DFT results

crystal	case	functional	remark	Gibbs energy rise at 25 °C (between the two points that set ωB97M-V's barrier) [kJ/mol]
aq. ClO⁻ oxidation of SiH2(OH)-GeH3 (Si-Ge bond, cluster model for SiGe)	single-step oxidation in 1 M etchant, 3 extra water molecules treated explicitly	B3LYP-D4/C-PCM	this method missed its lab check; only the oxidant's O transfer was searched, and its Cl transfer may be much faster; ωB97M-V's barriers for Ge and SiGe are far above those from measured etch rates	45.4
SiF3-CH2OH cluster (modelling a low-k film, as deposited or after a plasma) undergoing Si-C bond cleavage by F⁻ in water	3 extra explicit H2O, [etchant] = 1 M, associative pathway	B3LYP-D4/C-PCM	this method missed its lab check	136.7
Ge-Si bond oxidation by H2O2 + F⁻ (aqueous, SiGe cluster model GeH3-SiH3)	3 additional explicit water molecules, 1 M preassociated etchant, stepwise oxidation	B3LYP-D4/C-PCM	this method missed its lab check; ωB97M-V's barriers for Ge and SiGe are far above those from measured etch rates	99.6
aqueous SiH2(GeH3)-GeH3 + HF2⁻ reaction (Si–Ge cleavage, SiGe cluster model)	4 extra explicit H2O, [etchant] = 1 M, associative pathway	B3LYP-D4/C-PCM	this method missed its lab check; ωB97M-V's barriers for Ge and SiGe are far above those from measured etch rates	101.3
H3O⁺-assisted hydrolytic cleavage of the Ge–O linkage of Ge(OH)3-OSiH3 (a molecular model of SiGe oxide) in water	associative path, 1 extra explicit water, 1 M etchant	B3LYP-D4/C-PCM	this method missed its lab check; with so few waters the barrier may be far off	58.7
aqueous cleavage of the Si-N bond of Si(SiH3)3-NHSiH3 (a cluster model of silicon-rich nitride) by acid hydrolysis with H3O⁺	3 extra explicit H2O, [etchant] = 1 M, associative pathway	B3LYP-D4/C-PCM	this method missed its lab check; rough, as its top isn't a saddle; ωB97M-V's Si-N barriers are far below those from measured etch rates	49.5
splitting of the silicon model compound SiH(SiH3)2-SiH3 at the Si-Si bond by the F⁻ anion in water	6 additional explicit water molecules, 1 M etchant, direct pathway without adduct formation	B3LYP-D4/C-PCM	this method missed its lab check	128.3
water-induced Ge–Si bond scission in aqueous Ge(SiH3)(OH)F-SiH3 (a molecular model of SiGe)	associative mechanism, in pure water, 3 extra water molecules treated explicitly	B3LYP-D4/C-PCM	this method missed its lab check; ωB97M-V's barriers for Ge and SiGe are far above those from measured etch rates	169.6
H2O2-mediated oxidation of the Ge–Ge bond of GeH(GeH3)(SiH3)-GeH3 (a molecular model of SiGe) in water	single-step oxidation in 1 M etchant, 3 extra water molecules treated explicitly	B3LYP-D4/C-PCM	this method missed its lab check; ωB97M-V's barriers for Ge and SiGe are far above those from measured etch rates	165.4
Cd–S bond cleavage in Cd(OH)(H2O)2-SH (a cluster model of CdS) by HF in aqueous solution	3 additional explicit water molecules, 1 M etchant, pathway in which the metal first binds the incoming group	B3LYP-D4/C-PCM	this method missed its lab check; the metal has fewer neighbors than in many solids, so may react far more easily than its film; the metal may hold too few waters; ωB97M-V's barriers on metals are below measured ones	62.9
aqueous cleavage of the Zn-O bond of Zn(OH)(H2O)2-OSn(OH)3 (a cluster model of an oxide of In, Ga, Zn or Sn, such as IGZO or ITO) by oxalic acid	3 additional explicit water molecules, 1 M etchant, pathway in which the metal first binds the incoming group	B3LYP-D4/C-PCM	this method missed its lab check; the metal has fewer neighbors than in many solids, so may react far more easily than its film; the metal may hold too few waters; ωB97M-V's barriers on metals are below measured ones; forms with a further bridge, which can be much lower, were left out	21.0
the aqueous cleavage of the Ta-O bond of TaO(OH)2-OTaO(OH)2 (a cluster model of Ta2O5) by HF2⁻	2 further explicit waters, etchant at 1 mol/L, a path on which the metal first binds the new group	B3LYP-D4/C-PCM	this method missed its lab check; the metal has fewer neighbors than in many solids, so may react far more easily than its film; the metal may hold too few waters; ωB97M-V's barriers on metals are below measured ones; forms with a further bridge, which can be much lower, were left out	68.1
Al–P bond cleavage in AlCl2(H2O)-PH2 (a cluster model of AlP) by H3PO4 in aqueous solution	3 additional explicit water molecules, 1 M etchant, pathway in which the metal first binds the incoming group	B3LYP-D4/C-PCM	this method missed its lab check; the vibrations don't confirm a saddle; the metal has fewer neighbors than in many solids, so may react far more easily than its film; the metal may hold too few waters; ωB97M-V's barriers on metals are below measured ones	36.6
H3O⁺-assisted hydrolysis of Si(OH)3–GeH3 (a cluster mimicking SiGe) at the Si–Ge bond in water	3 extra explicit H2O, [etchant] = 1 M, associative pathway	B3LYP-D4/C-PCM	this method missed its lab check; probably too high, as the hydronium must stay beside the bond; ωB97M-V's barriers for Ge and SiGe are far above those from measured etch rates	133.3
Ge–Ge bond scission in the Ge model cluster Ge(GeH3)(OH)2–GeH3 by F⁻(aq)	2 extra explicit H2O, [etchant] = 1 M, associative pathway	B3LYP-D4/C-PCM	this method missed its lab check; ωB97M-V's barriers for Ge and SiGe are far above those from measured etch rates	113.5
In–P bond cleavage in In(OH)2(H2O)-PH2 (a cluster model of InP) by HBr in aqueous solution	explicit solvation by 3 extra waters, 1 molar etchant in preassociated form, bond from metal to entering group formed first	B3LYP-D4/C-PCM	this method missed its lab check; the metal has fewer neighbors than in many solids, so may react far more easily than its film; the metal may hold too few waters; ωB97M-V's barriers on metals are below measured ones	78.6
aqueous cleavage of the Si-O bond of Si(OH)F2-OH by two HF	associative route in 1 M pre-associated etchant with 3 extra explicit solvent waters	B3LYP-D4/C-PCM	this method missed its lab check	41.1
HF-induced splitting of SiF3-NHCH3 (SiCN model cluster) at its Si–N bond with H3O⁺ as co-reactant under aqueous conditions	associative route in 1 M pre-associated etchant with 3 extra explicit solvent waters	B3LYP-D4/C-PCM	this method missed its lab check; ωB97M-V's Si-N barriers are far below those from measured etch rates	79.2
rupture of the Si-O bond in the BSG cluster model Si(OH)3-OB(OH)2 by HF with H3PO4 (aq)	associative route in 1 M pre-associated etchant with 3 extra explicit solvent waters	B3LYP-D4/C-PCM	this method missed its lab check	55.5
Ge-O bond breaking by aqueous HF/H3O⁺ etchant in the GeF3-OSi(OH)3 cluster model of Ge silicate	associative route in 1 M pre-associated etchant with 3 extra explicit solvent waters	B3LYP-D4/C-PCM	this method missed its lab check	34.6
aqueous silicon–carbon bond hydrolysis facilitated by 1,2-diaminoethane in the Si(OSiH3)(OH)2–CH3 cluster representing a low-κ organosilicate	3 extra explicit H2O, [etchant] = 1 M, associative pathway	B3LYP-D4/C-PCM	this method missed its lab check	162.8
Ge-H bond cleavage of cluster Ge(SiH3)3-H (SiGe model) by HF(aq) with H3O⁺(aq)	microsolvated by 3 additional H2O, c(preassociated etchant) = 1 mol/L, direct path without an adduct	B3LYP-D4/C-PCM	this method missed its lab check; ωB97M-V's barriers for Ge and SiGe are far above those from measured etch rates	139.9
Sn–O bond cleavage in Sn(OH)-OSnOH (a cluster model of SnO) by HF in aqueous solution	3 additional explicit water molecules, 1 M etchant, pathway in which the metal first binds the incoming group	B3LYP-D4/C-PCM	this method missed its lab check; rough, as its top isn't a saddle; the metal has fewer neighbors than in many solids, so may react far more easily than its film; the metal may hold too few waters; ωB97M-V's barriers on metals are below measured ones; forms with a further bridge, which can be much lower, were left out	33.6
aqueous Si(OH)2F-OSi(OH)3 + HF2⁻ reaction (Si–O cleavage, SiO2 cluster model)	4 extra explicit H2O, [etchant] = 1 M, associative pathway	B3LYP-D4/C-PCM	this method missed its lab check; the vibrations don't confirm a saddle	55.5
Si-Si back-bond oxidation of edge SiHF-Si on an H-saturated Si10 cluster mimicking a (100) silicon face, by H2O2 and HF in water	3 additional explicit water molecules, 1 M preassociated etchant, stepwise oxidation	B3LYP-D4/C-PCM	this method missed its lab check	71.9
oxidation of the Ge–Si bond in SiGe (modeled by the cluster Ge(OH)3-SiH3) by H2O2 combined with NH3 in aqueous solution	3 additional explicit water molecules, 1 M preassociated etchant, stepwise oxidation	B3LYP-D4/C-PCM	this method missed its lab check; ωB97M-V's barriers for Ge and SiGe are far above those from measured etch rates	50.6
Si–N hydrolysis at SiF2-NH in cyclic SiF2NH(SiH2NH)2 (silicon nitride cluster model, aq, H3PO4-assisted)	3 extra explicit H2O, [etchant] = 1 M, associative pathway	B3LYP-D4/C-PCM	this method missed its lab check; ωB97M-V's Si-N barriers are far below those from measured etch rates	60.0
Ge-Ge bond of the germanium cluster model Ge(GeH3)3-GeH3 undergoing oxidation by peroxyacetic acid plus HF in aqueous solution	+3 explicit H2O, [preassociated etchant] = 1 M, one-step oxidation	B3LYP-D4/C-PCM	this method missed its lab check; B3LYP-D4 and ωB97M-V disagree, so the saddle may be misplaced; ωB97M-V's barriers for Ge and SiGe are far above those from measured etch rates	115.3
aqueous Ge(OH)3-OGe(OH)3 + OH⁻ reaction (Ge–O cleavage, GeO2 cluster model)	4 extra explicit H2O, [etchant] = 1 M, associative pathway	B3LYP-D4/C-PCM	this method missed its lab check	28.6
Si–Si bond cleavage by water in the Si cluster model Si(SiH3)(OH)2-SiH3 in the aqueous phase	direct reaction in pure water with 2 more waters included explicitly, no intermediate adduct	B3LYP-D4/C-PCM	this method missed its lab check; a lower path may exist	109.0
water-induced Al–N bond scission in aqueous Al(OH)2(H2O)-NH2 (a molecular model of AlN)	hydrolysis in pure water, 3 additional explicit water molecules	B3LYP-D4/C-PCM	this method missed its lab check; the metal has fewer neighbors than in many solids, so may react far more easily than its film; the metal may hold too few waters; ωB97M-V's barriers on metals are below measured ones	33.4
HF-induced splitting of GaCl2(H2O)-NHGa(OH)2(H2O) (GaN model cluster) at its Ga–N bond with H3O⁺ as co-reactant under aqueous conditions	explicit solvation by 3 extra waters, 1 molar etchant in preassociated form, bond from metal to entering group formed first	B3LYP-D4/C-PCM	this method missed its lab check; the metal has fewer neighbors than in many solids, so may react far more easily than its film; the metal may hold too few waters; ωB97M-V's barriers on metals are below measured ones; forms with a further bridge, which can be much lower, were left out	67.8